Crystal	System	Functional	Remark	Result
amorphous-phase InGaZnO₄	Zn atom (bonded to 4 O; 2.61 Å from the defect) at interstitial H (charge -1; as a hydroxyl; nearest metals Zn at 2.4 Å, Zn at 2.6 Å, In at 2.8 Å, In at 2.8 Å and In at 2.9 Å)	r2SCAN meta-GGA	such values missed their lab check; a learned potential made the glass; it may ionize in a larger cell; metals trap two of the electrons, and in HSE06 such forms are almost never as stable as charge +1	⁶⁷Zn NMR quadrupolar coupling parameter C_Q 20.2 MHz; quadrupole asymmetry parameter η 0.62
non-crystalline In–Ga–Zn oxide with [In]:[Ga]:[Zn] = 1:1:4	Zn atom (bonded to 4 O; 2.61 Å from the defect) at an O vacancy (charge +2; the missing O was bonded to 2 Ga and 1 Zn; nearest metals Zn at 2.6 Å, Ga at 3.0 Å, Zn at 3.1 Å, Ga at 3.1 Å and In at 3.1 Å)	r2SCAN meta-GGA	such values missed their lab check; a learned potential made the glass; includes a lasting rearrangement of the glass	⁶⁷Zn NMR quadrupolar coupling parameter C_Q 22.3 MHz; quadrupole asymmetry parameter η 0.34
a-InZnO (In:Zn = 1:3)	Zn atom (bonded to 4 O; 3.60 Å from the defect) at an O vacancy holding one H (charge +1; as H on metal; the missing O was bonded to 1 In and 3 Zn; nearest metals Zn at 2.0 Å, Zn at 2.0 Å, In at 2.4 Å, Zn at 2.4 Å and Zn at 3.2 Å)	LAK on r2SCAN geometries	such values missed their lab check; a learned potential made the glass; the sign means little, as η is near 1	⁶⁷Zn NMR quadrupolar coupling parameter C_Q 16.1 MHz
amorphous In-Ga-Zn oxide (In:Ga:Zn = 1:3:6)	Zn atom (bonded to 4 O; 3.47 Å from the defect) at an O vacancy holding one H (charge +1; as H on metal; the missing O was bonded to 1 Ga and 3 Zn; nearest metals Zn at 1.8 Å, Zn at 1.9 Å, Zn at 2.3 Å, Ga at 2.8 Å and Zn at 3.3 Å)	HSE06 on r2SCAN geometries	such values missed their lab check; a learned potential made the glass	⁶⁷Zn NMR quadrupolar coupling parameter C_Q 19.8 MHz
non-crystalline In–Ga–Zn oxide with [In]:[Ga]:[Zn] = 1:3:2	Zn atom (bonded to 4 O; 3.18 Å from the defect) at an O vacancy holding one H (charge -1; as H on metal; the missing O was bonded to 1 In, 1 Ga and 1 Zn; nearest metals Zn at 1.5 Å, Ga at 1.6 Å, In at 2.4 Å, Ga at 3.1 Å and Zn at 3.3 Å)	LAK on r2SCAN geometries	such values missed their lab check; a learned potential made the glass; the structure isn't a minimum in HSE06; metals trap two of the electrons, and in HSE06 such forms are almost never as stable as charge +1	⁶⁷Zn NMR quadrupolar coupling parameter C_Q 20.3 MHz
amorphous In-Zn oxide (In:Zn = 1:1)	Zn atom (bonded to 4 O at 1.92 to 2.05 Å) (the lower in coupling of 2 such), defect-free, quenched sample 2	LAK on r2SCAN geometries	such values missed their lab check; a learned potential made the glass	⁶⁷Zn NMR quadrupolar coupling parameter C_Q -22.2 MHz
non-crystalline In–Ga–Zn oxide with [In]:[Ga]:[Zn] = 1:1:2	Zn atom (bonded to 3 O; 2.95 Å from the defect) at interstitial H (charge +1; as a hydroxyl; nearest metals Zn at 2.4 Å, Zn at 2.6 Å, Zn at 2.9 Å, In at 2.9 Å and In at 3.4 Å)	HSE06 on r2SCAN geometries	such values missed their lab check; a learned potential made the glass	⁶⁷Zn NMR quadrupolar coupling parameter C_Q 52.8 MHz
non-crystalline In–Ga–Zn oxide with [In]:[Ga]:[Zn] = 2:1:2	Zn atom (bonded to 4 O; 3.62 Å from the defect) at an O vacancy holding one H (charge -1; as H on metal; the missing O was bonded to 2 In and 2 Zn; nearest metals Zn at 2.0 Å, In at 2.1 Å, In at 2.3 Å, Zn at 2.4 Å and Ga at 2.7 Å)	r2SCAN meta-GGA	such values missed their lab check; a learned potential made the glass; it may ionize in a larger cell; metals trap two of the electrons, and in HSE06 such forms are almost never as stable as charge +1; the sign means little, as η is near 1	⁶⁷Zn NMR quadrupolar coupling parameter C_Q 28.9 MHz; quadrupole asymmetry parameter η 0.92
amorphous Ga-Zn oxide (Ga:Zn = 1:5)	Zn atom (bonded to 4 O at 1.83 to 2.03 Å), defect-free, quenched sample 2	r2SCAN meta-GGA	such values missed their lab check; a learned potential made the glass; the sign means little, as η is near 1	⁶⁷Zn NMR quadrupolar coupling parameter C_Q -25.7 MHz; quadrupole asymmetry parameter η 0.91
a-InZnO (In:Zn = 2:1)	Zn atom (bonded to 4 O; to 5 O without the defect; 3.89 Å from the defect) at an O vacancy holding one H (charge +1; as H on metal; the missing O was bonded to 3 In; nearest metals In at 1.8 Å, In at 2.1 Å, In at 3.5 Å, In at 3.6 Å and In at 3.6 Å)	LAK on r2SCAN geometries	such values missed their lab check; a learned potential made the glass; includes a lasting rearrangement of the glass	⁶⁷Zn NMR quadrupolar coupling parameter C_Q 13.4 MHz